DFT results

HSE06 hybrid DFT run on Cu₆PtZn [P6̄m2, No. 187], substitutional Ag on the Cu site (site 1 of 2), 1 of 18 replaced finished: density of electronic states g(E) within roughly 0.4 eV on either side of the Fermi level = 0.263 states/eV per atom
AM05 run on Y3InN2 [P63/mmc], Bi substituting for Y (3-fold site), 1 in 18 finished: density of electronic states g(E) within roughly 0.4 eV on either side of the Fermi level = 0.364 states/eV per atom
HSE06 hybrid DFT run on Ba2Au3InGa4 [P-4m2], neutral Ba vacancy, 30-atom cell finished: density of electronic states g(E) within roughly 0.4 eV on either side of the Fermi level = 0.432 states/eV per atom
r2SCAN meta-GGA run on C₂Mo₃N₂Ta [P6̄m2, No. 187], substitutional Cl on the C site, 1 of 8 replaced finished: density of electronic states g(E) within roughly 0.4 eV on either side of the Fermi level = 0.276 states/eV per atom
HSE06 hybrid DFT run on ordered Hf₀.₅Ti₁.₅CAs [P3m1, No. 156], substitutional W on the Ti site (site 1 of 3), 1 of 12 replaced finished: density of electronic states g(E) within roughly 0.4 eV on either side of the Fermi level = 0.399 states/eV per atom
r2SCAN+SOC run on Zr4GaGeC2 [P-6m2], neutral C vacancy, 32-atom cell finished: density of electronic states g(E) within roughly 0.4 eV on either side of the Fermi level = 0.404 states/eV per atom
HSE12s run on ScSe₇Y₄ [Cm, No. 8], neutral Sc-on-Y antisite defect (site 3 of 4), 36-site supercell finished: density of electronic states g(E) within roughly 0.4 eV on either side of the Fermi level = 0.166 states/eV per atom
r2SCAN+rVV10 run on Mn₂Pd₃ [I4/mmm, No. 139] (remark: not the ground state) finished: density of electronic states g(E) within roughly 0.4 eV on either side of the Fermi level = 0.370 states/eV per atom, spin polarization around the Fermi energy = -30.65 %, largest local magnetic moment (spin contribution) = 4.215 μB [lab value: Mn2Pd3 (phase not stated): ordered moment = 4.1 μB (for Mn, neutron diffraction)]
HISS run on ordered Ta₀.₁₂₅Nb₀.₈₇₅As₀.₂₅P₀.₇₅ [Cm, No. 8] finished: density of electronic states g(E) within roughly 0.4 eV on either side of the Fermi level = 0.145 states/eV per atom
r2SCAN meta-GGA run on Co₂Ti₃W [P4/mmm, No. 123], neutral missing Ti atom (14-fold site), 24-site supercell finished: density of electronic states g(E) within roughly 0.4 eV on either side of the Fermi level = 0.941 states/eV per atom
AM05 run on ordered MgIn₀.₅Ga₀.₅ [P4/mmm, No. 123] finished: density of electronic states g(E) within roughly 0.4 eV on either side of the Fermi level = 0.374 states/eV per atom
HSE06 hybrid DFT run on Ag₃Al₄GaLa₂ [P4̄m2, No. 115] finished: density of electronic states g(E) within roughly 0.4 eV on either side of the Fermi level = 0.380 states/eV per atom